Task: estimate the r2SCAN on r2SCAN+rVV10 geometries result for an N atom (in C2H6N; bonded to 2 C, and to Al of the surface) of the adsorbed product of the step Ti(NMe2)4 → Ti(NMe2)3* + NMe2* on bare AlN(10-10) (coverage 1.08 per nm²) (remark: the product may have lower forms).
Answer: Bader effective charge of nitrogen in the ground state -1.44 e, Bader charge on N in the core-hole state, including the charge of the hole -1.28 e and Bader electrons gained by the adsorbate upon core-hole creation (overestimates the charge transfer) 0.17

Q: What does LAK on r2SCAN geometries give for a Ga atom (bonded to 4 O; to 5 O without the defect; 2.03 Å from the defect) at an O vacancy (charge +2; the missing O was bonded to 3 Ga; nearest metals Ga at 1.9 Å, Ga at 1.9 Å, Ga at 2.0 Å, Ga at 3.1 Å and Ga at 3.2 Å) in amorphous Ga2O3 (remark: such values missed their lab check; a learned potential made the glass)?
A: The quadrupole interaction constant C_Q of the ⁷¹Ga nucleus is 16.9 MHz.

Q: What does r2SCAN+rVV10 give for a 5-layer stack of H-MoTe2 in AbA CaC AbA BcB CaC stacking (stacking sequence read from the bottom up, capital letters denote anions) (remark: not checked against measurements)?
A: The layer-layer binding energy per vdW interface is 21.64 meV/Å^2, the potential step (top vacuum minus bottom vacuum) is -108.0 mV and the vertical 2D polarization (up is positive) is -0.956 pC/m.

Task: estimate the harmonic transition-state theory on r2SCAN+rVV10//rev-vdW-DF2 result for the splitting of surface-bound SiH3N(CH3)2 into surface-bound SiH2N(CH3)2 and one hydrogen adatom on the Si termination of C54-TiSi2(111) precovered with N(CH3)2 at an areal density of 3.7 nm⁻² (cell cross-section 1.36 nm^2) (remark: the same calculation in rev-vdW-DF2 missed its lab check on clean surfaces' barriers; an adsorbed state may be short-lived; it may split as it lands; the layer rearranges into a higher form than its reference, and a lower one may exist; may be too fast, as any rise to the separated fragments isn't counted).
Answer: base-10 logarithm of the forward reaction rate constant in s⁻¹ at 200 °C 4.6, base-10 logarithm of the forward reaction rate constant in s⁻¹ at 300 °C 5.5 and base-10 logarithm of the forward reaction rate constant in s⁻¹ at 400 °C 6.2

Q: What does transition-state theory on r2SCAN+rVV10 give for the reaction Si-O + HCl → Si-Cl + H-O of one molecule with one Si-O bond in SiO2 (amorphous, densified) (single site chosen for a low-energy product: bond length 1.65 Å, Si under attack with 4 O neighbors, departing O with 2 Si neighbors and a bond angle of 123°) (remark: not checked against measurements; the glass is a bond-switching model; may be several orders of magnitude too high; no tunnelling or back reaction)?
A: The log₁₀ k (k in s⁻¹, from the reactant complex, 25 °C) is 3.4 and the log₁₀ of the pseudo-first-order rate constant per bond in s⁻¹, in equilibrium with gas at 1 bar and 25 °C is -13.3.

Q: What does rev-vdW-DF2 give for cyclo[C(CH3)CH2CH2CH2CH2]/ScSi(010), Sc/Si termination, axes c < a < b (remark: this method missed its lab check)?
A: The formation energy (reference species: CH4(g), H2(g)) is 3.77 eV.

Q: What does r2SCAN+rVV10 give for a w-Ga0.67Sc0.33N(0001) capacitor (Ta(110) electrodes, shorted, V = 0) (8 cation planes thick, ordered alloy with zigzag chains of the rarer cation, bcc Ta strained to fit the film, single domain, at the interface that the polarization points toward) (remark: not checked against measurements; the electrode is strained by up to 6.4%; an interface reacted; the film reconstructed here)?
A: The areal density of N(film)–Ta(electrode) contacts is 28.2 per nm², the min. contact length (film N to electrode Ta) is 2.03 Å, the mean contact distance between the film's nitrogen and the electrode's tantalum atoms is 2.23 Å, the areal density of Ga(film)–Ta(electrode) contacts is 25.8 per nm², the min. contact length (film Ga to electrode Ta) is 2.66 Å and the mean contact distance between the film's gallium and the electrode's tantalum atoms is 2.88 Å.

Q: What does RPBE//rev-vdW-DF2 give for adsorbed Al(CH3)3 on CoAl(110) (mixed Al/Co termination, Cl precoverage 6.6 nm⁻²) (cell cross-section 0.91 nm^2) (remark: the same calculation in rev-vdW-DF2 missed its lab check on clean surfaces)?
A: The adsorption energy ΔE_ads (exothermic negative) is 0.19 eV.

Task: estimate the r2SCAN+rVV10 result for the band of the antisymmetric C-H stretch of CH2 bonded to C and Si (mixed with the antisymmetric C-H stretch of CH3 bonded to C; one mode per cell) at the reacting site after the step O-H* + Si(nPr)Cl3 → O-Si(nPr)Cl2* + HCl on hydroxylated α-Al2O3(0001) with a bridging OH density of 15.3 nm⁻² (supercell cross-section 1.4 nm²) (remark: such values missed their lab check in r2SCAN+rVV10; the product may have lower forms).
Answer: harmonic vibrational wavenumber ν̃ 3074 cm⁻¹, Morse-estimated fundamental ν01 2945 cm⁻¹ and harmonic wavenumber with deuterium substituted for hydrogen 2273 cm⁻¹

Q: What does harmonic transition-state theory on optB88-vdW//rev-vdW-DF2 give for Si3H8* dissociation into SiH3SiH2SiH2* and H* on Si-terminated NbSi2(10-12) with 5.2 preadsorbed I atoms per nm² (cell cross-section 1.53 nm^2) (remark: the same calculation in rev-vdW-DF2 missed its lab check on clean surfaces' barriers; an adsorbed state may be short-lived; the surface itself rearranges; the layer rearranges into a higher form than its reference, and a lower one may exist; no saddle, as the path falls straight to the products)?
A: The base-10 logarithm of the forward reaction rate constant in s⁻¹ at 200 °C is 9.2, the base-10 logarithm of the forward reaction rate constant in s⁻¹ at 300 °C is 9.5 and the base-10 logarithm of the forward reaction rate constant in s⁻¹ at 400 °C is 9.7.

Task: estimate the r2SCAN+rVV10 result for the reaction NH3(g) + CH3* → NH2* + CH4(g) (exchange with a surface group; the molecule's H atom bonds to the surface group's C atom, and the rest of the molecule stays on the surface) at a surface Ga atom on In0.25Ga0.75N (10-10) surface, otherwise clean (with an H-terminated N neighbour, 1.39 nm² supercell) (remark: one random arrangement of the alloy; the saddle covers only a later part of the step).
Answer: Bader atomic charge Q(Ga) of the reacting atom in the transition-state structure 1.69 e, Bader atomic charge Q(C) of the reacting atom in the transition-state structure -0.44 e, Bader atomic charge Q(N) of the reacting atom in the transition-state structure -1.25 e and Bader atomic charge Q(H) of the reacting atom in the transition-state structure 0.38 e

Task: estimate the HSE06 result for Sb on Ga's site in zinc-blende GaSb [F-43m] (in its lowest form at each charge) (remark: not checked against measurements).
Answer: diagonal component of the isotropic elastic dipole tensor, P11 = P22 = P33 (charge state +2, EF at VBM, positive for lattice expansion) 6.8 eV

Q: What does PBEsol ΔSCF on HSE06 geometries give for an O atom (bonded to 2 Si at 1.62 to 1.65 Å with an angle of 168°; 4.4 Å from the defect's centre; 0.5 Å into the amorphous Si4O5N2 from the interface) at an O vacancy with added H (charge 0; spin moment 1 μB; 0.3 Å into the amorphous Si4O5N2 from the interface) in a stack of Si4O5N2/Si(001) stack (remark: atoms' shifts narrowly missed their lab check; one small model of the interface)?
A: The O 1s chemical shift due to initial-state effects, relative to the same atom in the defect-free system is -0.02 eV and the ΔEB^final(O 1s), screening term only, vs. the same atom without the defect is 0.00 eV.

Q: What does PW6B95-D3(BJ)//ωB97X-D3(BJ) give for the gas-phase protolysis TiCl3F + HCl → TiCl4 + HF (remark: the same calculation in ωB97M-V missed its lab check on activation energies)?
A: The singlet TS enthalpy relative to isolated reactants (T = 298 K) is 54.7 kJ mol⁻¹.

Task: estimate the r2SCAN+rVV10 result for layered hexagonal (held flat) GaN with Mg on 8.33% of the cation sites and Sn on 8.33% of the cation sites (stress-free, one quasi-random Ga40Mg4Sn4N48 cell) (remark: not checked against measurements).
Answer: a-axis lattice constant 3.352 Å and c lattice parameter 4.685 Å

Q: What does HSE06 on r2SCAN geometries give for an O atom (bonded to 4 In at 2.09 to 2.33 Å) in indium zinc oxide (amorphous, 1 In per 1 Zn) (defect-free, melt-quenched sample 5) (remark: such values missed their lab check; a learned potential made the glass)?
A: The ¹⁷O QCC (C_Q) is -3.54 MHz.

Q: What does r2SCAN on rescaled RPBE geometries give for P bound to a monovacancy in cobalt metal [Fm-3m, cubic] (ferromagnetic state, vacancies in thermodynamic equilibrium, P2 pressure of 1 bar, provided no compound precipitates) (remark: not checked against measurements; this functional tends to overestimate metals' moments; beyond the dilute limit, so only a formal value)?
A: The log10 of the phosphorus solubility (atoms per host atom) at 100 °C is 10.4, the log10 of the phosphorus solubility (atoms per host atom) at 400 °C is 4.1 and the log10 of the phosphorus solubility (atoms per host atom) at 800 °C is 1.2.

Q: What does DD-PBE0 on HSE06 geometries give for Ti on Si's site next to interstitial C in 4H-SiC [P63mc] (4H polytype, charge +1, spin 1/2, on the quasi-cubic site of Si, about Cs symmetry, nucleus: C with 3 Si at 1.84 to 1.86 Å and 1 Ti at 2.02 Å, 2.89 Å from the atom with the most spin) (remark: this charge is never the stable one)?
A: The isotropic ¹³C hyperfine coupling constant is 3.98 MHz, the axial component b of the carbon-13 hyperfine tensor (A∥ = a + 2b) is 5.71 MHz and the net spin within the atom's Voronoi cell is 0.052 electrons.

Q: What does HSE06 ΔSCF on r2SCAN+rVV10 geometries give for an N atom (in C9H24HfN3; bonded to 2 C and Hf; accepting an H bond from O; one of 3 alike) of the adsorbed product of the step O-H* + Hf(NEtMe)4 → O-Hf(NEtMe)3* + HNEtMe on hydroxylated hexagonal La2O3(0001), with 10.0 OH per nm² (coverage 0.83 per nm²) (remark: not checked against measurements; one of several forms of this termination; the surface is metastable, as it has a lower form; the product may have lower forms; a little less sure, as it converged slowly)?
A: The XPS chemical shift of N 1s referenced to N bonded to 2 C and one Hf in TEMAHf vapor is -1.52 eV.

Task: estimate the HSE06 on r2SCAN geometries result for a Ga atom (bonded to 4 O; 3.70 Å from the defect) at an O vacancy (charge +2; the missing O was bonded to 2 In and 1 Ga; nearest metals In at 2.3 Å, In at 2.3 Å, Ga at 3.2 Å, Ga at 3.3 Å and Ga at 3.3 Å) in amorphous phase of In-Ga-Zn-O with 1:1:2 cation stoichiometry (remark: such values missed their lab check; a learned potential made the glass; includes a lasting rearrangement of the glass).
Answer: quadrupole interaction constant C_Q of the ⁷¹Ga nucleus 8.8 MHz

Q: What does HSE06 on r2SCAN geometries give for a Zn atom (bonded to 4 O at 1.96 to 2.04 Å) in amorphous In-Ga-Zn oxide (In:Ga:Zn = 1:3:6) (defect-free, quenched sample 6) (remark: such values missed their lab check; a learned potential made the glass)?
A: The ⁶⁷Zn NMR quadrupolar coupling parameter C_Q is 20.3 MHz.

Task: estimate the harmonic transition-state theory on rev-vdW-DF2 result for the reaction C6H6* → cyclo[CCHCHCHCHCH]* + H* on Si-terminated tetragonal WSi2(112) precovered with 14.5 Si per nm² (cell cross-section 1.24 nm^2) (remark: this method missed its lab check on clean surfaces' barriers; the layer rearranges into a lower form than its reference; an adsorbed state may be short-lived; the search may have missed a lower arrangement of the layer).
Answer: base-10 logarithm of the forward reaction rate constant in s⁻¹ at 200 °C 3.5, base-10 logarithm of the forward reaction rate constant in s⁻¹ at 300 °C 5.3 and base-10 logarithm of the forward reaction rate constant in s⁻¹ at 400 °C 6.5

Task: estimate the RPBE on r2SCAN+rVV10 geometries result for the short-circuited RhAl(001)/wz-Ga0.67Sc0.33N(0001)/RhAl(001) heterostructure with each electrode terminated by its Al plane (8 cation layers thick, ordered alloy with zigzag minority-cation chains, CsCl-type RhAl strained to match the film, abrupt interfaces, single domain) (remark: not checked against measurements).
Answer: Ez in the film (+z along the out-of-plane polarization) 6.3 MV/cm

Q: What does r2SCAN on HSE06 geometries give for a Ti-for-Hf substitution adjacent to an Al-for-Si substitution in zircon-type hafnium(IV) silicate (charge 0, spin 1/2, about Cs symmetry, nucleus: Si with 4 O at 1.61 to 1.64 Å, 3.88 Å from the atom with the most spin)?
A: The net spin within the atom's Voronoi cell is 0.000 electrons.